Simulation summary

Task: estimate the r2SCAN on HSE06 geometries result for an Al substitutional on Hf (Al_Hf) in HfO2 (Pca21, No. 29) (charge 0, spin 1/2, about C1 symmetry, nucleus: O with 3 Hf at 2.01 to 2.22 Å, 2.67 Å from the atom with the most spin) (remark: a lower, rearranged state exists; the electron may be partly the host's own).
Answer: ¹⁷O quadrupolar coupling constant C_Q 1.76 MHz and spin-up minus spin-down electron count in the atom's Voronoi cell 0.068 electrons